DFT results

ScOBr in Pmmn / r2SCAN+rVV10 / E_f: -3.08 eV/atom
tetragonal Sr7Cu8TiO16 in I4/mmm / r2SCAN+U / E_f: -1.96 eV/atom
rhombohedral scandium carbodiimide in R-3c / r2SCAN+rVV10 / E_f: -0.89 eV/atom
orthorhombic NaV8O14 in Pmc2_1 / r2SCAN (remark: the magnetic order is undecided) / net magnetic moment μ: 0.22 μB per atom
RbNaO in P4/nmm / r2SCAN+rVV10 / volumetric mass density: 3.96 g/cm3 / energy relative to competing phases: -17 meV atom⁻¹ / cohesive energy per atom: 2.87 eV/atom
orthorhombic Mg2GaPN4 in Pmn2_1, neutral nitrogen monovacancy (VN) / r2SCANh / vacancy-induced change in total magnetic moment: 1 Bohr magnetons
monoclinic ScMoO2 in C2/c / r2SCAN+U / net magnetic moment μ: 0.00 μB per atom
MnFeAl in P63/mmc, (11-23) surface / r2SCAN (remark: perhaps lowered by a distortion) / surface formation energy: 1.94 J/m²
orthorhombic Sr23YZr4O32 in Cmmm / r2SCAN / mean atomic volume: 17.3 Å^3/atom
SrAl2SiO3N2 in P212121 / r2SCAN / volumetric mass density: 3.63 g/cm3 / energy relative to competing phases: 3 meV atom⁻¹ / cohesive energy per atom: 6.08 eV/atom [observed: density 3.701 g/cm³ (orthorhombic, calculated from lattice parameters)]
tetragonal indium antimonide in P4/nmm, (001) facet / r2SCAN+rVV10 / surface formation energy: 0.30 J/m²
hexagonal Ti16MnC8As7 in P-6m2 / r2SCAN / net magnetic moment μ: 0.00 μB per atom
monoclinic Sc2Se2S in C2/m / HSE06 / computed minimum vertical gap between the valence and conduction bands: 2.33 eV / computed band gap with SOC: 1.33 eV
orthorhombic La3Sn4 in Cmcm, (010) facet / PBEsol / work function: 3.25 eV
trigonal LaZrSbO6 in P312 / HSE06 / computed E_gap: 5.15 eV
triclinic NiAsO3 in P1 / HSE06 / computed minimum vertical gap between the valence and conduction bands: 4.40 eV
triclinic Zr7GeO16 in P1 / HSE06 / computed E_gap: 5.34 eV
Ba7RhTi20O36 in P1 / r2SCAN+U / net magnetic moment μ: 0.05 μB per atom
tetragonal NiAl2 in I4/mmm / r2SCAN / modulus of rigidity: 78 GPa / Young's modulus of elasticity: 193 GPa
monoclinic Ta11PtSi24 in C2, (20-1) facet / r2SCAN / surface formation energy: 1.97 J/m²
monoclinic Ta5Os in C2/m / r2SCAN / compression modulus: 234 GPa
tetragonal MnNi4 in I4/m / r2SCAN+rVV10 / E_f: -0.11 eV/atom
orthorhombic Eu2Ni2Hg in Cmmm / r2SCAN / compression modulus: 56 GPa
hexagonal TaWSe4 in P-6m2 / r2SCAN+D4 / compression modulus: 45 GPa